Computed values

r2SCAN meta-GGA run on Ni1 Pt3 W1 (C2/c) finished: electrons per atom (filled shells, W 5d) = 4.8, band centre from the Fermi level (filled shells, W 5d) = -3.60 eV, electrons per atom (filled shells, Ni 3d) = 8.8, band centre from the Fermi level (filled shells, Ni 3d) = -1.60 eV, electrons per atom (filled shells, Pt 5d) = 8.9, band centre from the Fermi level (filled shells, Pt 5d) = -4.05 eV
r2SCAN+U run on Cr3 Ge1 Li3 O8 (R3̄m) finished: electrons per atom (filled shells, O 2p) = 5.1, band centre from the valence band top (filled shells, O 2p) = -3.40 eV
r2SCAN meta-GGA run on Pt5 Sn1 (C2/m) finished: electrons per atom (filled shells, Pt 5d) = 9.0, band centre from the Fermi level (filled shells, Pt 5d) = -3.29 eV, electrons per atom (filled shells, Sn 5s) = 1.3, band centre from the Fermi level (filled shells, Sn 5s) = -8.79 eV, electrons per atom (filled shells, Sn 5p) = 2.6, band centre from the Fermi level (filled shells, Sn 5p) = -5.20 eV
r2SCAN meta-GGA run on Cu1 La2 Mn1 S5 (Cmc2₁) finished: electrons per atom (filled shells, La 5d) = 1.8, electrons per atom (filled shells, La 4f) = 0.2, band centre from the Fermi level (filled shells, La 4f) = -2.14 eV, electrons per atom (filled shells, Cu 3d) = 9.6, band centre from the Fermi level (filled shells, Cu 3d) = -2.23 eV, electrons per atom (filled shells, Mn 3d) = 5.3
r2SCAN meta-GGA run on Bi1 K1 Na4 O5 (C2/m) finished: electrons per atom (filled shells, K 3p) = 6.0, band centre from the valence band top (filled shells, K 3p) = -12.35 eV, electrons per atom (filled shells, Bi 6s) = 1.1, band centre from the valence band top (filled shells, Bi 6s) = -8.15 eV, electrons per atom (filled shells, Bi 6p) = 1.2, band centre from the valence band top (filled shells, Bi 6p) = -3.14 eV
r2SCAN meta-GGA run on Ba1 Ce1 O8 V2 (P3̄m1) finished: electrons per atom (filled shells, V 3d) = 2.9, band centre from the valence band top (filled shells, V 3d) = -2.71 eV, electrons per atom (filled shells, O 2p) = 4.8, band centre from the valence band top (filled shells, O 2p) = -1.68 eV
r2SCAN+rVV10 run on γ-copper iodide (F4̄3m) finished: electrons per atom (filled shells, Cu 3d) = 9.9, band centre from the valence band top (filled shells, Cu 3d) = -1.86 eV, electrons per atom (filled shells, I 5p) = 5.4, band centre from the valence band top (filled shells, I 5p) = -4.14 eV
r2SCAN meta-GGA run on K₄(H₆TeO₆)(P₄O₁₂)·2H₂O (C2/c) finished: electrons per atom (filled shells, K 3p) = 6.0, band centre from the valence band top (filled shells, K 3p) = -10.45 eV, electrons per atom (filled shells, H 1s) = 0.3, band centre from the valence band top (filled shells, H 1s) = -5.94 eV, electrons per atom (filled shells, P 3p) = 1.2, band centre from the valence band top (filled shells, P 3p) = -5.23 eV
r2SCAN+rVV10 run on BaPdScSe3 (Pnma) finished: electrons per atom (filled shells, Ba 5p) = 6.0, band centre from the Fermi level (filled shells, Ba 5p) = -13.06 eV, electrons per atom (filled shells, Pd 4d) = 9.2, band centre from the Fermi level (filled shells, Pd 4d) = -2.63 eV, electrons per atom (filled shells, Sc 3d) = 1.7, electrons per atom (filled shells, Se 4p) = 4.9
r2SCAN meta-GGA run on CaCoSi2 (Cmcm) finished: electrons per atom (filled shells, Co 3d) = 8.1, band centre from the Fermi level (filled shells, Co 3d) = -2.05 eV, electrons per atom (filled shells, Si 3p) = 3.2, band centre from the Fermi level (filled shells, Si 3p) = -3.77 eV
r2SCAN meta-GGA run on Cu1 La1 Zr1 (Cmcm) finished: electrons per atom (filled shells, La 5d) = 2.4, band centre from the Fermi level (filled shells, La 5d) = -1.76 eV, electrons per atom (filled shells, La 4f) = 0.2, band centre from the Fermi level (filled shells, La 4f) = -1.27 eV, electrons per atom (filled shells, Zr 4d) = 3.1, band centre from the Fermi level (filled shells, Zr 4d) = -1.45 eV
r2SCAN meta-GGA run on Cd1 Gd1 Pd1 (P6̄2m) finished: electrons per atom (filled shells, Cd 4d) = 9.9, band centre from the Fermi level (filled shells, Cd 4d) = -9.03 eV